First-principles data

SiHN(CH3)2 on Si-terminated tetragonal MoSi2(112) | rev-vdW-DF2 (remark: the surface itself rearranges) | total net Bader charge summed over the adsorbate atoms: -0.43 e | ΔΦ_ads at an area of 1.24 nm² per adsorbate: -0.72 eV | highest harmonic wavenumber of the adsorbate: 3015 cm⁻¹
loss of one H atom from adsorbed CH3CH2CH2CH2 to the Rh(111) surface, leaving CH3CH2CH2CH* and H* | harmonic transition-state theory on r2SCAN+rVV10//rev-vdW-DF2 (remark: the same calculation in rev-vdW-DF2 missed its lab check on barriers; the slab's lower magnetic state isn't used) | log10 of the forward rate coefficient in s⁻¹ at 200 °C: 10.4 | log10 of the forward rate coefficient in s⁻¹ at 300 °C: 10.9 | log10 of the forward rate coefficient in s⁻¹ at 400 °C: 11.2 | log10(k_rev/s⁻¹) at 300 °C, per site at unit coverages: 6.7
gas-phase dissociative electron attachment e⁻ + ZnMeEt → ZnMe⁻ + C2H5 | PBE0-D3(BJ)//ωB97X-D3(BJ) (remark: not checked against measurements) | thermochemical onset at 0 K: 1.99 eV
H on O's site in a stack of monoclinic HfO2(010) between Mo(110) electrodes, 1.8 Å from the terminating plane of the electrode at interface 1, local bonding 2 Hf + 2 Mo, density per area 9.4×10¹³ cm⁻² | hybrid DFT (HSE06) (remark: one site in one model; the defect moves or rebonds away from this site; only its sign was checked against measurements) | shift of the metal/oxide barrier for electrons (positive toward higher effective work function): 0.02 eV
Ce-alloyed polar Pca2₁ ZrO2 with Ce on 6.25% of cation sites, Zr30Ce2O64 SQS (one configuration), (001) film strained biaxially by -1%, collective polarization reversal, anions crossing the cation planes, Pbcm-mediated | DFT (r2SCAN) (remark: the same calculation in r2SCAN+rVV10 missed its lab check; real films switch at far lower fields) | homogeneous-switching coercive field from the path's steepest slope, forward: 14.8 MV/cm | intrinsic coercive field from max. dE/dP along the path, backward switching: 14.8 MV/cm
a-SiO2 with a surface OH coverage of 4.1 per nm², reaction O-H* + Hf(NMe2)4 → O-Hf(NMe2)3* + HNMe2 (Hf(NMe2)4 = tetrakis(dimethylamido)hafnium) at a full inhibitor layer of benzotriazole (bound by benzotriazole + OH* → C6H4N3* + H2O; 2.1 per nm²), cell footprint 1.45 nm², gas pressure set to 10 Pa | transition-state theory on HSE06-D3(BJ)//r2SCAN+rVV10 (remark: not checked against measurements; one patch of a glass that a learned potential made; the slab has a lower form; with estimated vibrations) | Arrhenius activation energy for reaction from the adsorbed state (250 °C): 0.67 eV | log10(k/s⁻¹) from the adsorbed state at 250 °C: 4.1 | log10(k_rev/s⁻¹) at 250 °C: -3.7 | Arrhenius activation energy of the gaseous product's desorption step, 250 °C: 0.46 eV | base-10 logarithm of the product desorption rate constant in s⁻¹ at 250 °C: 11.7 | log10 of the reactive sticking probability at 250 °C: -7.0
the reaction Me-amd* → CH3CNCH3* + CH3N* on Ru/Si-terminated CsCl-type RuSi(110), Me-amd: N,N'-dimethylacetamidinate | rev-vdW-DF2 (remark: this method missed its lab check) | transition-state energy relative to the adsorbed reactant: 1.31 eV
wurtzite Al0.75Sc0.25N with B on 8.33% of the cation sites, (0001) film at +2% biaxial strain, one quasi-random Al32Sc12B4N48 cell | r2SCAN+rVV10 | N effective coordination number: 3.2 | average length of bonds to N: 1.845 Å
gaseous Zr(SH), name: (sulfanyl)zirconium | ωB97M-V//ωB97X-D3(BJ) (remark: the doublet is spin-contaminated, so the true gap may differ much; a ground state's spin is unsure; the neutral has a lower form) | change in electronic energy from quartet to doublet: 0.00 eV
zinc-blende Si0.5Ge0.5, complex formed by boron on the germanium site and a vacant silicon site, an ordered alloy, charge -1, spin 1, about C3v symmetry, nucleus: Ge with 4 Si at 2.40 to 2.42 Å, 4.09 Å from the atom with the most spin, mean of 6 alike | r2SCAN on HSE06 geometries (remark: the ground state is unsure) | net spin within the atom's Voronoi cell: 0.032 electrons
La,Nb co-doped antipolar orthorhombic Pbca ZrO2 with 3.12% La and 3.12% Nb on the cation sites, unstressed, disorder represented by a single Zr30LaNbO64 quasirandom cell | DFT (r2SCAN) (remark: not checked against measurements) | short lattice constant of the pseudocubic cell: 5.062 Å | bpc (apc ≤ bpc ≤ cpc): 5.113 Å | largest pseudocubic lattice parameter: 5.279 Å
a-Al2O3 with a surface OH coverage of 7.2 per nm², reaction O-H* + B2H6 → O-B2H5* + H2, cell footprint 1.11 nm², gas pressure set to 10 Pa | transition-state theory on rev-vdW-DF2//r2SCAN+rVV10 (remark: this method missed its lab check on sticking probabilities; a higher saddle may lie on the way; includes a surface proton's move; one patch of a glass that a learned potential made; other bonds change too; the slab has a lower form) | Arrhenius activation energy for reaction from the adsorbed state (250 °C): 0.62 eV | log10(k/s⁻¹) from the adsorbed state at 250 °C: 5.8